Calculated properties

| Compound | Space group | Case | Theory | Remark | Surface energy [J/m2] |
|---|---|---|---|---|---|
| Cu2Sb-type manganese aluminum germanide | P4/nmm, #129 | (001) facet, 11.7 Å thick | PW91 | doubtful: it includes the strain energy of another functional's geometry | 1.2 |
| Li5Al4 | P-3m1, #164 | (10-10) facet, 7.7 Å thick | PBE | doubtful: it includes the strain energy of another functional's geometry | 1.0 |
| Co3Cu | I4/mmm | (100) surface, 5.2 Å film | PBEsol | - | 2.6 |
| zinc-blende AlAs | F-43m | (110) surface, 8.1 Å film | rSCAN | doubtful: it includes the strain energy of another functional's geometry | 0.8 |
| roquesite (copper indium sulfide) | - | (110) facet, 3.9 Å thick | PET-OMat-S+D3(BJ) (machine-learned potential) | - | 0.6 |
| wurtzite aluminum nitride | - | (11-20) facet, 9.3 Å thick | PBEsol | - | 2.4 |
| HfTa2C3 | P-3m1, #164 | (10-10) facet, 11.0 Å thick | PET-OMat-S (machine-learned potential) | - | 3.5 |
| TaNb2N3 | P-6m2, #187 | (11-20) facet, 8.8 Å thick | r2SCAN | - | 3.3 |
| PdNiGeSi | Pmm2, #25 | (110) facet, 7.0 Å thick | PBE | - | 0.8 |
| hcp rhodium | P6_3/mmc, #194 | (10-11) facet, 10.3 Å thick | optB88-vdW | doubtful: it includes the strain energy of another functional's geometry | 2.3 |
| HfNbCN | P4/mmm | (110) surface, 11.2 Å film | LDA (VWN) | doubtful: it includes the strain energy of another functional's geometry | 1.9 |
| ordered W0.5Mo0.5Si2 | Cmme, #67 | (110) facet, 7.8 Å thick | PBEsol | - | 2.8 |
| SnBi | I-4m2, #119 | (100) facet, 15.5 Å thick | r2SCAN | doubtful: it includes the strain energy of another functional's geometry | 0.3 |
| InN | F-43m | (110) surface, 3.6 Å film | revTPSS | doubtful: it includes the strain energy of another functional's geometry | 1.1 |
| AgCuIn4 | I422, #97 | (100) facet, 13.7 Å thick | PET-OMAD-S (machine-learned potential) | - | 0.7 |
| PdZnAl4 | I422, #97 | (100) facet, 12.4 Å thick | PBE | - | 1.0 |
| Ca4PSbO | I4mm, #107 | (100) facet, 6.8 Å thick | LDA | - | 1.1 |
| CsRbTiF6 | P3m1, #156 | (11-20) facet, 12.1 Å thick | PBE | doubtful: it includes the strain energy of another functional's geometry | 0.3 |
| CoNi2Al3 | P2_1/m, #11 | (010) facet, 6.0 Å thick | MEAM (force field) | - | 1.5 |
| VMoN2 | P-3m1, #164 | (10-10) facet, 4.8 Å thick | PBEsol | - | 2.3 |
| CuPt-ordered In0.5Ga0.5Sb | R3m, #160 | (11-20) facet, 9.1 Å thick | SCAN | doubtful: it includes the strain energy of another functional's geometry | 0.5 |
| Co2NiSi6 | I4/mmm | (100) surface, 5.6 Å film | PBE | doubtful: it includes the strain energy of another functional's geometry | 1.6 |
| VOTe | Cmmm, #65 | (100) facet, 12.8 Å thick | r2SCAN | doubtful: it includes the strain energy of another functional's geometry | 0.4 |
| CaMg2Bi2 | P-3m1 | (11-20) surface, 4.7 Å film | PET-MAD-S 1.6 (machine-learned potential) | - | 0.5 |